Computed values

At the PBEsol level, In₃Ga₂AsSb₄ (Imm2, no. 44) shows an elastic Debye temperature θD of 221.0 K. According to r2SCAN, ordered GaAs₀.₅Sb₀.₅ (R-3m, no. 166) has an elastic Debye temperature θD of 251.4 K. According to PBEsol, B₅N₃Sb₂ (Imm2, no. 44) has an elastic Debye temperature θD of 502.3 K. According to HSEsol, HfPtO₄ (I4₁md, no. 109) has an elastic Debye temperature θD of 444.5 K.